DFT results

According to r²SCAN, Fe2CoNi5 (Pbam) has a field gradient Vzz (Fe) of 0.63 ×10²¹ V/m², a field gradient's asymmetry (Fe) of 0.07, a field gradient Vzz (Co) of -0.82 ×10²¹ V/m², a field gradient's asymmetry (Co) of 0.02, a quadrupole coupling size (Co) of 8.37 MHz and a highest NQR line (Co) of 1.79 MHz.
At the r²SCAN level, Cd1 Hg1 O1 Se1 (Pca2_1) shows a field gradient Vzz (Se) of 12.5 ×10²¹ V/m² and a field gradient's asymmetry (Se) of 0.20.
According to r²SCAN, CaCo2ZnGe2 (P-3m1) has a field gradient Vzz (Ge) of 1.57 ×10²¹ V/m², a field gradient's asymmetry (Ge) of 0.00, a quadrupole coupling size (Ge) of 7.45 MHz and a highest NQR line (Ge) of 1.24 MHz.
According to r²SCAN, Sr2Ta2O7 (Fd-3m) has a field gradient Vzz (Sr) of -22.5 ×10²¹ V/m², a field gradient's asymmetry (Sr) of 0.00, a quadrupole coupling size (Sr) of 166 MHz, a highest NQR line (Sr) of 27.6 MHz, a field gradient Vzz (Ta) of -3.47 ×10²¹ V/m² and a field gradient's asymmetry (Ta) of 0.00.
According to r²SCAN, Cu1 Pd9 Sb2 (P4/mmm) has a field gradient Vzz (Cu) of -0.47 ×10²¹ V/m², a field gradient's asymmetry (Cu) of 0.00, a quadrupole coupling size (Cu) of 2.51 MHz, a highest NQR line (Cu) of 1.25 MHz, a field gradient Vzz (Sb) of -1.64 ×10²¹ V/m² and a field gradient's asymmetry (Sb) of 0.00.
At the r²SCAN level, barium iridium trioxide (Cmcm) shows a field gradient Vzz (Ba) of 16.5 ×10²¹ V/m², a field gradient's asymmetry (Ba) of 0.54, a quadrupole coupling size (Ba) of 94.3 MHz and a highest NQR line (Ba) of 49.4 MHz.
According to r²SCAN, double perovskite barium indium niobate has a field gradient Vzz (Ba) of 0.00 ×10²¹ V/m², a field gradient Vzz (In) of 0.00 ×10²¹ V/m², a field gradient Vzz (Nb) of 0.00 ×10²¹ V/m², a field gradient Vzz (O) of 3.42 ×10²¹ V/m², a field gradient's asymmetry (O) of 0.00 and a quadrupole coupling size (O) of 2.12 MHz.
According to r²SCAN, C2 Ti2 V1 (C2/m) has a field gradient Vzz (V) of -9.50 ×10²¹ V/m², a field gradient's asymmetry (V) of 0.80, a quadrupole coupling size (V) of 11.9 MHz and a highest NQR line (V) of 2.38 MHz.
According to r²SCAN, In1 La1 Ni1 (P-62m) has a field gradient Vzz (La) of 6.39 ×10²¹ V/m², a field gradient's asymmetry (La) of 0.00, a quadrupole coupling size (La) of 31.8 MHz, a highest NQR line (La) of 6.82 MHz, a field gradient Vzz (In) of 1.80 ×10²¹ V/m² and a field gradient's asymmetry (In) of 0.01.
According to r²SCAN, Sc2TaRu5Si2 (P4/mbm) has a field gradient Vzz (Sc) of -2.29 ×10²¹ V/m², a field gradient's asymmetry (Sc) of 0.59, a quadrupole coupling size (Sc) of 12.2 MHz, a highest NQR line (Sc) of 2.51 MHz, a field gradient Vzz (Ta) of -3.46 ×10²¹ V/m² and a field gradient's asymmetry (Ta) of 0.00.
According to r²SCAN, KAuO (I4/mmm) has a field gradient Vzz (K) of 2.43 ×10²¹ V/m², a field gradient's asymmetry (K) of 0.96, a quadrupole coupling size (K) of 3.54 MHz, a highest NQR line (K) of 2.02 MHz, a field gradient Vzz (O) of -11.7 ×10²¹ V/m² and a field gradient's asymmetry (O) of 0.29.
At the r²SCAN+U level, F6 Mo1 Na1 Pb1 (P-31c) shows a field gradient Vzz (Mo) of 1.19 ×10²¹ V/m², a field gradient's asymmetry (Mo) of 0.00, a quadrupole coupling size (Mo) of 0.631 MHz, a highest NQR line (Mo) of 0.189 MHz, a field gradient Vzz (F) of 7.65 ×10²¹ V/m² and a field gradient's asymmetry (F) of 0.40.
At the r²SCAN+rVV10 level, Br1 I3 Pu1 (Imma) shows a field gradient Vzz (Br) of -14.3 ×10²¹ V/m², a field gradient's asymmetry (Br) of 0.17, a quadrupole coupling size (Br) of 107 MHz and a highest NQR line (Br) of 53.8 MHz.
At the r²SCAN level, Au1 Pd8 Zn2 (C2/m) shows a field gradient Vzz (Zn) of -1.31 ×10²¹ V/m², a field gradient's asymmetry (Zn) of 0.78, a quadrupole coupling size (Zn) of 3.86 MHz and a highest NQR line (Zn) of 1.06 MHz.
According to r²SCAN+rVV10, B1 Te5 Y6 (C2/m) has a field gradient Vzz (B) of 0.06 ×10²¹ V/m², a field gradient's asymmetry (B) of 0.88, a quadrupole coupling size (B) of 0.054 MHz and a highest NQR line (B) of 0.030 MHz.
According to r²SCAN, Cu1 Mg1 Pu1 Se3 (P2_1/m) has a field gradient Vzz (Cu) of 1.35 ×10²¹ V/m², a field gradient's asymmetry (Cu) of 0.57, a quadrupole coupling size (Cu) of 7.16 MHz, a highest NQR line (Cu) of 3.77 MHz, a field gradient Vzz (Mg) of -0.52 ×10²¹ V/m² and a field gradient's asymmetry (Mg) of 0.19.
According to r²SCAN, Ru1 Sc1 Ti2 (Immm) has a field gradient Vzz (Sc) of -3.24 ×10²¹ V/m², a field gradient's asymmetry (Sc) of 0.64, a quadrupole coupling size (Sc) of 17.3 MHz, a highest NQR line (Sc) of 3.53 MHz, a field gradient Vzz (Ti) of 2.87 ×10²¹ V/m² and a field gradient's asymmetry (Ti) of 0.73.
At the r²SCAN+rVV10 level, Sc2 Sr1 Te4 (Pnma) shows a field gradient Vzz (Sr) of 0.43 ×10²¹ V/m², a field gradient's asymmetry (Sr) of 0.91, a quadrupole coupling size (Sr) of 3.17 MHz and a highest NQR line (Sr) of 0.490 MHz.
According to r²SCAN+rVV10, KAg2Zn2Cl7 (R32) has a field gradient Vzz (Zn) of 1.84 ×10²¹ V/m², a field gradient's asymmetry (Zn) of 0.00, a quadrupole coupling size (Zn) of 5.42 MHz and a highest NQR line (Zn) of 1.62 MHz.
According to r²SCAN+U, Mn1 O5 P1 V1 (P-1) has a field gradient Vzz (Mn) of -6.30 ×10²¹ V/m², a field gradient's asymmetry (Mn) of 0.79, a quadrupole coupling size (Mn) of 50.3 MHz, a highest NQR line (Mn) of 13.8 MHz, a field gradient Vzz (V) of -5.51 ×10²¹ V/m² and a field gradient's asymmetry (V) of 0.19.
At the r²SCAN level, Ga1 Mn2 Pt1 (P4/mmm) shows a field gradient Vzz (Mn) of -2.89 ×10²¹ V/m², a field gradient's asymmetry (Mn) of 0.76, a quadrupole coupling size (Mn) of 23.1 MHz, a highest NQR line (Mn) of 6.35 MHz, a field gradient Vzz (Ga) of -2.95 ×10²¹ V/m² and a field gradient's asymmetry (Ga) of 0.00.
At the r²SCAN level, Ge6 Rh7 Sc4 (Im-3m) shows a field gradient Vzz (Sc) of 6.02 ×10²¹ V/m², a field gradient's asymmetry (Sc) of 0.00, a quadrupole coupling size (Sc) of 32.0 MHz, a highest NQR line (Sc) of 6.86 MHz, a field gradient Vzz (Ge) of 0.76 ×10²¹ V/m² and a field gradient's asymmetry (Ge) of 0.00.
According to r²SCAN+rVV10, Ba1 O3 Sn2 (C2/m) has a field gradient Vzz (Ba) of 7.48 ×10²¹ V/m², a field gradient's asymmetry (Ba) of 0.22, a quadrupole coupling size (Ba) of 42.7 MHz and a highest NQR line (Ba) of 21.5 MHz.
According to r²SCAN, Ag3 Br2 F6 Re1 (C2/m) has a field gradient Vzz (Re) of 28.8 ×10²¹ V/m², a field gradient's asymmetry (Re) of 0.65, a quadrupole coupling size (Re) of 1352 MHz, a highest NQR line (Re) of 379 MHz, a field gradient Vzz (Br) of 16.1 ×10²¹ V/m² and a field gradient's asymmetry (Br) of 0.63.
At the r²SCAN level, CdZnO2 (R3m) shows a field gradient Vzz (Cd) of -2.96 ×10²¹ V/m², a field gradient's asymmetry (Cd) of 0.00, a field gradient Vzz (Zn) of -1.68 ×10²¹ V/m², a field gradient's asymmetry (Zn) of 0.00, a quadrupole coupling size (Zn) of 4.96 MHz and a highest NQR line (Zn) of 1.49 MHz.
According to r²SCAN, I1 In1 O6 Ra1 (P312) has a field gradient Vzz (Ra) of -27.6 ×10²¹ V/m², a field gradient's asymmetry (Ra) of 0.00, a field gradient Vzz (In) of 7.34 ×10²¹ V/m², a field gradient's asymmetry (In) of 0.00, a quadrupole coupling size (In) of 137 MHz and a highest NQR line (In) of 22.8 MHz.
According to r²SCAN+rVV10, As2 Ge2 Sr1 (P4_2mc) has a field gradient Vzz (As) of -19.4 ×10²¹ V/m², a field gradient's asymmetry (As) of 0.45, a quadrupole coupling size (As) of 146 MHz and a highest NQR line (As) of 75.5 MHz.
According to r²SCAN+rVV10, Ag1 Cl5 Li1 Y1 (C2/c) has a field gradient Vzz (Li) of 0.044 ×10²¹ V/m², a field gradient's asymmetry (Li) of 0.24, a quadrupole coupling size (Li) of 0.043 MHz, a highest NQR line (Li) of 0.022 MHz, a field gradient Vzz (Ag) of 7.08 ×10²¹ V/m² and a field gradient's asymmetry (Ag) of 0.47.
According to r²SCAN, Zr2Ti3S2 (C2/m) has a field gradient Vzz (Zr) of -8.36 ×10²¹ V/m², a field gradient's asymmetry (Zr) of 0.33, a quadrupole coupling size (Zr) of 35.6 MHz, a highest NQR line (Zr) of 10.5 MHz, a field gradient Vzz (S) of 1.94 ×10²¹ V/m² and a field gradient's asymmetry (S) of 0.64.
At the r²SCAN level, ZnInGaSe2S2 (C2) shows a field gradient Vzz (Zn) of 1.10 ×10²¹ V/m², a field gradient's asymmetry (Zn) of 0.78, a quadrupole coupling size (Zn) of 3.25 MHz, a highest NQR line (Zn) of 0.892 MHz, a field gradient Vzz (In) of -2.13 ×10²¹ V/m² and a field gradient's asymmetry (In) of 0.16.
At the r²SCAN+U level, Ag2 As1 Ni2 O6 (C2/m) shows a field gradient Vzz (Ag) of -14.9 ×10²¹ V/m², a field gradient's asymmetry (Ag) of 0.19, a field gradient Vzz (Ni) of 1.03 ×10²¹ V/m², a field gradient's asymmetry (Ni) of 0.01, a quadrupole coupling size (Ni) of 4.02 MHz and a highest NQR line (Ni) of 2.01 MHz.
According to r²SCAN, As6 Ca5 Si2 (Pbam) has a field gradient Vzz (Si) of -1.94 ×10²¹ V/m² and a field gradient's asymmetry (Si) of 0.22.